When antiperovskite RhMn3N is calculated with r²SCAN, the heat of formation is -0.51 eV atom⁻¹.
We ran r²SCAN on SnAuLi in P6_3/mmc, No. 194 and found that its bandwidth of hyperbolic dispersion is 0.00 eV, its metric chroma (C*) is 0.00, its L* value is 85, its color coordinate a* is 0.00, its color coordinate b* is 0.00 and its smallest principal plasma frequency ħω_p is 5.74 eV.
When SnBi2Po2Te2 in R-3m is calculated with r2SCAN+rVV10 (remark: without LO-TO splitting), the highest optical phonon frequency at Γ is 130 cm⁻¹.
We ran r²SCAN on LiScF4 in I41/a and found that its static dielectric constant ε0 is 9.9.